Computed values

## D03 Fe3Ga, double counting: fixed, bands: pbesol, kelvin: 600
PBEsol+DMFT at 600 K with a fixed double counting, paramagnetic results
gap in the paramagnetic DMFT spectral function: 0.0 eV
largest screened local moment along one axis from paramagnetic DMFT: 2.35 μ_B
maximum DMFT instantaneous local moment √⟨m_z²⟩: 2.63 μ_B

## Sr3Al2O6 in No. 14
diffusion Monte Carlo on cohesion (with LDA's fixed nodes) results
cohesive energy E_coh from diffusion quantum Monte Carlo: 5.74 eV/atom

## V7Ge in Pm-3
r²SCAN results
shear modulus of elasticity: 92 GPa
elastic modulus (E): 239 GPa

## BaTe2 (100) surface in No. 140
r²SCAN results
surface energy per unit area: 0.42 J m⁻²

## Sr5Ag2O8 in No. 139
r²SCAN results
net magnetic moment μ: 0.00 μB/atom

## NiRh3Zn4 (110) surface in No. 123, spin-paired calculation
r²SCAN results
work function φ: 4.83 eV

## Ta3Nb2B6 in No. 65
r²SCAN results
shear modulus of elasticity: 224 GPa
elastic modulus (E): 536 GPa

## BaSrMgTeO6 in F-43m
r2SCANh results
net magnetic moment μ: 0.00 μB/atom